Calculated properties

We ran r2SCAN+rVV10 on Fe grown pseudomorphically on Pt(111) (remark: this method missed its lab check on wetting; the slab's magnetism may be an artefact) and found that its energy per atom to add ML 1, referenced to strain-free bulk metal (negative if wetting) is 0.02 eV, its energy per atom to add ML 2, referenced to strain-free bulk metal is 0.05 eV, its energy per atom to add ML 3, referenced to strain-free bulk metal is 0.14 eV, its surface energy change Δγ at 1 ML, with the film metal referenced to its bulk is 0.04 J m-2, its E_b(1 ML) = (E_slab + N E_atom − E_ML/slab)/N is 4.87 eV and its E_buried − E_overlayer per film atom, for the first monolayer under the top substrate layer is -0.95 eV. When Al grown pseudomorphically on Ag(111) is calculated with RPBE (remark: the same calculation in r2SCAN+rVV10 missed its lab check on wetting), the energy per atom to add ML 1, referenced to strain-free bulk metal (negative if wetting) is 0.07 eV, the energy per atom to add ML 2, referenced to strain-free bulk metal is -0.05 eV, the energy per atom to add ML 3, referenced to strain-free bulk metal is 0.02 eV, the surface energy change Δγ at 1 ML, with the film metal referenced to its bulk is 0.14 J m-2, the E_b(1 ML) = (E_slab + N E_atom − E_ML/slab)/N is 3.09 eV and the E_buried − E_overlayer per film atom, for the first monolayer under the top substrate layer is -0.16 eV. When Pt grown pseudomorphically on Au(100) is calculated with rev-vdW-DF2 (remark: the same calculation in r2SCAN+rVV10 missed its lab check on wetting), the energy per atom to add ML 1, referenced to strain-free bulk metal (negative if wetting) is 0.72 eV, the energy per atom to add ML 2, referenced to strain-free bulk metal is 0.03 eV, the energy per atom to add ML 3, referenced to strain-free bulk metal is -0.02 eV, the surface energy change Δγ at 1 ML, with the film metal referenced to its bulk is 1.36 J m-2 and the E_buried − E_overlayer per film atom, for the first monolayer under the top substrate layer is -0.52 eV. We ran r2SCAN+rVV10 on V grown pseudomorphically on Pt(110) (remark: this method missed its lab check on wetting; the slab's magnetism may be an artefact) and found that its energy per atom to add ML 1, referenced to strain-free bulk metal (negative if wetting) is -1.18 eV, its energy per atom to add ML 2, referenced to strain-free bulk metal is 0.44 eV, its energy per atom to add ML 3, referenced to strain-free bulk metal is -0.23 eV, its surface energy change Δγ at 1 ML, with the film metal referenced to its bulk is -1.74 J m-2, its E_b(1 ML) = (E_slab + N E_atom − E_ML/slab)/N is 6.09 eV and its E_buried − E_overlayer per film atom, for the first monolayer under the top substrate layer is -0.42 eV. We ran rev-vdW-DF2 on Nb grown pseudomorphically on Pt(100) (remark: the same calculation in r2SCAN+rVV10 missed its lab check on wetting) and found that its energy per atom to add ML 1, referenced to strain-free bulk metal (negative if wetting) is -0.37 eV, its energy per atom to add ML 2, referenced to strain-free bulk metal is -0.30 eV, its energy per atom to add ML 3, referenced to strain-free bulk metal is 0.30 eV, its surface energy change Δγ at 1 ML, with the film metal referenced to its bulk is -0.75 J m-2 and its E_buried − E_overlayer per film atom, for the first monolayer under the top substrate layer is -1.66 eV. When pseudomorphic Co on Pd(110) is calculated with rev-vdW-DF2 (remark: the same calculation in r2SCAN+rVV10 missed its lab check on wetting), the energy per atom to add ML 1, referenced to strain-free bulk metal (negative if wetting) is 0.35 eV, the energy per atom to add ML 2, referenced to strain-free bulk metal is 0.58 eV, the surface energy change Δγ at 1 ML, with the film metal referenced to its bulk is 0.52 J m-2, the E_b(1 ML) = (E_slab + N E_atom − E_ML/slab)/N is 4.82 eV and the E_buried − E_overlayer per film atom, for the first monolayer under the top substrate layer is -0.12 eV. When Mo grown pseudomorphically on Re(0001) is calculated with RPBE (remark: the same calculation in r2SCAN+rVV10 missed its lab check on wetting), the energy per atom to add ML 1, referenced to strain-free bulk metal (negative if wetting) is 0.28 eV, the energy per atom to add ML 2, referenced to strain-free bulk metal is 0.32 eV, the energy per atom to add ML 3, referenced to strain-free bulk metal is 0.36 eV, the surface energy change Δγ at 1 ML, with the film metal referenced to its bulk is 0.66 J m-2, the E_b(1 ML) = (E_slab + N E_atom − E_ML/slab)/N is 5.38 eV and the E_buried − E_overlayer per film atom, for the first monolayer under the top substrate layer is 0.25 eV. When Rh grown pseudomorphically on Ni(110) is calculated with GGA-PBEsol (remark: the same calculation in r2SCAN+rVV10 missed its lab check on wetting; the program warned about an electronic state), the energy per atom to add ML 1, referenced to strain-free bulk metal (negative if wetting) is 0.24 eV, the surface energy change Δγ at 1 ML, with the film metal referenced to its bulk is 0.45 J m-2 and the E_b(1 ML) = (E_slab + N E_atom − E_ML/slab)/N is 6.44 eV. When pseudomorphic Nb on Ti(0001) is calculated with rev-vdW-DF2 (remark: the same calculation in r2SCAN+rVV10 missed its lab check on wetting; the slab's magnetism may be an artefact), the energy per atom to add ML 1, referenced to strain-free bulk metal (negative if wetting) is 0.23 eV, the energy per atom to add ML 2, referenced to strain-free bulk metal is 0.12 eV, the energy per atom to add ML 3, referenced to strain-free bulk metal is 0.13 eV, the surface energy change Δγ at 1 ML, with the film metal referenced to its bulk is 0.50 J m-2 and the E_buried − E_overlayer per film atom, for the first monolayer under the top substrate layer is -0.07 eV. When Ir grown pseudomorphically on Zr(0001) is calculated with rev-vdW-DF2 (remark: the same calculation in r2SCAN+rVV10 missed its lab check on wetting), the energy per atom to add ML 1, referenced to strain-free bulk metal (negative if wetting) is -0.25 eV, the energy per atom to add ML 2, referenced to strain-free bulk metal is 1.76 eV, the energy per atom to add ML 3, referenced to strain-free bulk metal is 0.68 eV, the surface energy change Δγ at 1 ML, with the film metal referenced to its bulk is -0.44 J m-2, the E_b(1 ML) = (E_slab + N E_atom − E_ML/slab)/N is 7.95 eV and the E_buried − E_overlayer per film atom, for the first monolayer under the top substrate layer is -0.52 eV. When pseudomorphic W on bare TiN(100) is calculated with r2SCAN+rVV10 (remark: this method missed its lab check on wetting), the energy per atom to add ML 1, referenced to strain-free bulk metal (negative if wetting) is 2.20 eV, the energy per atom to add ML 2, referenced to strain-free bulk metal is -0.02 eV, the energy per atom to add ML 3, referenced to strain-free bulk metal is 0.38 eV, the surface energy change Δγ at 1 ML, with the film metal referenced to its bulk is 3.96 J m-2 and the E_b(1 ML) = (E_slab + N E_atom − E_ML/slab)/N is 6.15 eV. We ran GGA-PBEsol on Nb grown pseudomorphically on Ru(0001) (remark: the same calculation in r2SCAN+rVV10 missed its lab check on wetting) and found that its energy per atom to add ML 1, referenced to strain-free bulk metal (negative if wetting) is 0.10 eV, its energy per atom to add ML 2, referenced to strain-free bulk metal is 0.29 eV, its energy per atom to add ML 3, referenced to strain-free bulk metal is 0.40 eV, its surface energy change Δγ at 1 ML, with the film metal referenced to its bulk is 0.25 J m-2 and its E_buried − E_overlayer per film atom, for the first monolayer under the top substrate layer is 0.04 eV. We ran rev-vdW-DF2 on pseudomorphic V on Hf(0001) (remark: the same calculation in r2SCAN+rVV10 missed its lab check on wetting) and found that its energy per atom to add ML 1, referenced to strain-free bulk metal (negative if wetting) is 0.88 eV, its energy per atom to add ML 2, referenced to strain-free bulk metal is 0.29 eV, its energy per atom to add ML 3, referenced to strain-free bulk metal is 0.52 eV, its surface energy change Δγ at 1 ML, with the film metal referenced to its bulk is 1.61 J m-2 and its E_buried − E_overlayer per film atom, for the first monolayer under the top substrate layer is -0.19 eV. When pseudomorphic Mo on clean ZrN(100) is calculated with r2SCAN+rVV10 (remark: this method missed its lab check on wetting), the energy per atom to add ML 1, referenced to strain-free bulk metal (negative if wetting) is 2.06 eV, the energy per atom to add ML 2, referenced to strain-free bulk metal is -0.88 eV, the energy per atom to add ML 3, referenced to strain-free bulk metal is 0.42 eV, the surface energy change Δγ at 1 ML, with the film metal referenced to its bulk is 3.16 J m-2 and the E_b(1 ML) = (E_slab + N E_atom − E_ML/slab)/N is 3.92 eV. We ran RPBE on pseudomorphic Zn on clean TaC(100) (remark: the same calculation in r2SCAN+rVV10 missed its lab check on wetting) and found that its energy per atom to add ML 1, referenced to strain-free bulk metal (negative if wetting) is 0.36 eV, its surface energy change Δγ at 1 ML, with the film metal referenced to its bulk is 0.58 J m-2 and its E_b(1 ML) = (E_slab + N E_atom − E_ML/slab)/N is 0.38 eV. When Au grown pseudomorphically on Zr(0001) is calculated with r2SCAN+rVV10 (remark: this method missed its lab check on wetting; the slab's magnetism may be an artefact), the energy per atom to add ML 1, referenced to strain-free bulk metal (negative if wetting) is -0.88 eV, the energy per atom to add ML 2, referenced to strain-free bulk metal is 0.21 eV, the energy per atom to add ML 3, referenced to strain-free bulk metal is 0.26 eV, the surface energy change Δγ at 1 ML, with the film metal referenced to its bulk is -1.55 J m-2, the E_b(1 ML) = (E_slab + N E_atom − E_ML/slab)/N is 4.69 eV and the E_buried − E_overlayer per film atom, for the first monolayer under the top substrate layer is 0.43 eV.